Task: estimate the r2SCAN+rVV10 result for the (001) face of V3Te2 (I4/mmm, #139).
Answer: E_surf 0.23 J/m2

Task: estimate the r²SCAN result for CdZn2S3 (Cc).
Answer: κL along a at 300 K (BTE, r2SCAN) 11.11 W/m-K, component of the lattice thermal conductivity tensor along b at 300 K (DFT-r2SCAN, BTE) 9.73 W/m-K, c-axis κ_lat at 300 K from first-principles Boltzmann transport (r²SCAN) 10.71 W/m-K, MFP below which phonons contribute 50% of κ_lat at 300 K (r²SCAN, BTE) 230.2 nm, Tr(κL)/3 of the isotopically pure material at 300 K (BTE, r2SCAN functional) 10.79 W/m-K and proportion of heat-carrying phonon scattering due to four-phonon interactions in an r2SCAN BTE calculation at 300 K 17.0 %

Q: What does HSE give for Y3ZrO6 (R-3)?
A: The calculated smallest valence-to-conduction band separation at the same k-point is 1.06 eV.

Q: What does r2SCAN+U, with HSE06's ε∞ give for MgMnTi2O6 (R3)?
A: The ω_max(Γ) with LO–TO splitting is 791 cm-1 and the static birefringence is 1.01.